First-principles data

Within DFT-r2SCAN, an O vacancy with added NH near the a-Al2O3/a-InGaZnO4 interface (at a depth of 6.4 Å in amorphous InGaZnO4 from interface 1) (remark: one site in one model; a metastable level in HSE06; the glass itself may hold the carrier; the passivant doesn't stay bonded at the defect; the defect moves or rebonds away from this site; includes a wider rearrangement of the stack; an unsure charge correction; its depth differs with its charge; the same calculation in HSE06 missed its lab check) is found to have a (+6/+5) charge transition level above the VBM of amorphous InGaZnO4 of 0.14 eV.
a free-standing ZrO2 slab (parent phase: monoclinic P21/c, orientation: (001), cation layers: 6) ((2×1) slab cell, clean, 1 Nb-for-Zr and 1 N-for-O substitutions per 54 Å² surface unit cell, dopants in the subsurface cation layer (second from the surface)) was studied in PBEsol on r2SCAN+rVV10 geometries (remark: the same calculation in r2SCAN+rVV10 missed its lab check), where its Nb segregation energy relative to the central layer of the film, negative for favorable segregation equals -0.079 eV per Nb.
Within DFT-r2SCAN, F diffusion along the Σ5 (001) twist grain boundary in bcc W (remark: this method missed its lab check) is found to have a segregation energy from the W lattice interior, most stable bulk site as reference (negative = stable segregation) of -3.20 eV.
Within r2SCAN ΔSCF, an O atom (of a hydroxyl; neighbours Zn at 2.11 Å (which has 4 O), In at 2.17 Å (5 O), In at 2.34 Å (6 O); H at 0.980 Å; 0.98 Å from the defect) at interstitial H (charge +1; as a hydroxyl; nearest metals Zn at 2.4 Å, In at 2.5 Å, Zn at 2.7 Å, In at 2.8 Å and Ga at 2.8 Å) in a-InGaZnO (In:Ga:Zn = 3:1:2) (remark: a learned potential made the glass; without the cell's charged background, about 0.2 eV higher per unit of positive charge) is found to have an O 1s BE shift vs. mean O BE of the defect-free film of 2.01 eV.
bare 4H-SiC(11-20) with adsorbed BCl3 (associative (non-dissociative) adsorption at 0.93 nm⁻²) was studied in r2SCAN+rVV10 (remark: at best metastable, as a reacted form is lower in r2SCAN+rVV10), where its shortest Cl_ads–Si_surf bond distance equals 2.22 Å, its shortest B_ads–C_surf bond distance equals 1.59 Å and its largest B-Cl bond length change upon adsorption equals 0.270 Å.
Within harmonic transition-state theory on optB88-vdW//rev-vdW-DF2, Ir(acac)3* → Ir(acac)2* + acac* on C2H5-modified Ir(111) (C2H5 coverage 3.1 nm⁻²) (1.61 nm² cell, acac: acetylacetonate) (remark: the same calculation in rev-vdW-DF2 missed its lab check on clean surfaces' barriers; any barrier to entering the layer is left out; DFT didn't follow the whole path; may be too fast, as any rise to the separated fragments isn't counted) is found to have a log10 of the reactive sticking probability at 300 °C, assuming no blocking by the layer of -10.3.
Within r2SCAN+rVV10, a loss peak (mostly the Ge-H stretch of GeH bonded to three Ge; the higher in wavenumber of 2 such) in the infrared difference spectrum (after less before, reacting groups only, field normal to the surface, 20 cm-1 line width) of the step S-H* + HfCl4 → S-HfCl3* + HCl on dimerized Ge(100)-(2×1) slab with one Ge–SH and one Ge–H bond per dimer (all Ge–SH on the same side of the row) (cell area 1.3 nm²) (remark: the product may have lower forms) is found to have a harmonic frequency ω of 2079 1/cm.
the aqueous reaction of H3PO4 with SiF3–N(SiH3)2 (a molecular model of silicon nitride) to cleave the Si–N linkage (2 additional explicit water molecules, 1 M etchant, associative mechanism) was studied in LC-ωPBE-D3(BJ)/SMD//B3LYP-D4 (remark: this method missed its lab check), where its Gibbs free energy of the reactant complex relative to the separated reactants at 25 °C equals 23.2 kJ mol⁻¹, its activation free energy from the separated reactants to the first transition state (Si–O bond formation) at 25 °C equals 39.7 kJ mol⁻¹, its Gibbs free energy at 25 °C of adduct intermediate Int1 referenced to the infinitely separated reactants equals 20.7 kJ mol⁻¹, its ΔG(IM2) relative to isolated reactants (adduct, T = 25 °C) equals 18.4 kJ mol⁻¹, its Gibbs energy ΔG of transition state 3 (involving 2 hydrogen transfers) at 25 °C referenced to the reactants at infinite separation equals 25.6 kJ mol⁻¹ and its Gibbs free energy of the third intermediate (adduct) relative to the separated reactants at 25 °C equals 9.0 kJ mol⁻¹.
Within r2SCAN+rVV10, the etch step (*N)2(*NH)Si(NH2) + HF(g) → (*N)(*NH)SiF(NH2) + *NH (HF breaking the Si-N back bond (to *N)) on β-Si3N4(0001) with 6.0 NH2 and 6.0 NH per nm² (1.50 nm² cell) (remark: not checked against measurements) is found to have a ΔE_rxn (separated reactants → product) of -0.11 eV and a ΔE_rxn (separated reactants → product, most favourable site found) of -0.41 eV.
one N2 molecule on free-standing monolayer 1H-MoS2 with a vacancy of one Mo and three of its S neighbours (cut from the upper face) was studied in HSE06-D3(BJ) on r2SCAN+rVV10 geometries (remark: r2SCAN+rVV10 missed its lab check on the few such cases measured; the defect has reconstructed, with an atom moved to another site), where its adsorption energy in the physisorption well on the upper side, negative if bound equals -0.207 eV.
Within LAK on r2SCAN geometries, an In atom (bonded to 5 O; 2.78 Å from the defect) at interstitial H (charge -1; as a hydroxyl; nearest metals Zn at 2.2 Å, Zn at 2.5 Å, Zn at 2.6 Å, In at 2.8 Å and In at 2.9 Å) in non-crystalline In-Zn oxide of metal composition In:Zn = 1:2 (remark: such values missed their lab check, which had only other elements; a learned potential made the glass; it may ionize in a larger cell; metals trap two of the electrons, and in HSE06 such forms are almost never as stable as charge +1) is found to have a quadrupole coupling constant C_Q of ¹¹⁵In of 239 MHz.
Cleavage along a (111) plane doped with Cd at Rh sites in Rh in Fm-3m (cadmium sheet concentration 4.0/nm², equivalent to 1 in every 4 primitive planar cells, neutral supercell, split at an interlayer distance of 2.19 Å) was studied in PBEsol on rescaled r2SCAN geometries (remark: not checked against measurements; may be of another magnetic state), where its relaxed work of separation W_sep (both surfaces combined) equals 4.09 J m⁻².